Computed values

formula  case  functional  result
hydroxylated α-cristobalite SiO2(101) with 4.9 single silanols per nm²  reaction O-Zr(C5H5)(NMe2)2* + H2O → O-Zr(C5H5)(NMe2)(OH)* + HNMe2 (co-reactant's ligand exchange; following O-H* + ZrCp(NMe2)3 → O-Zr(C5H5)(NMe2)2* + HNMe2; the grafted Zr is bonded to one O of the surface), periodic surface cell, 1.63 nm²  r2SCAN+rVV10  Bader charge of the reacting Zr atom at the transition state 2.48 e; Bader charge of the reacting N atom at the transition state -1.24 e
β-ZrF4 (-111) surface  ligand transfer F* + SiHCl(CH3)2 → Cl* + SiHF(CH3)2, which hands Cl to a top Zr atom (originally bonded to 6 F), 1.80 nm^2 surface supercell  r2SCAN+rVV10  Bader charge of the reacting Zr atom at the transition state 2.86 e; Bader charge of the reacting F atom at the transition state -0.80 e; Bader charge of the reacting Si atom at the transition state 2.91 e; Bader charge of the reacting Cl atom at the transition state -0.67 e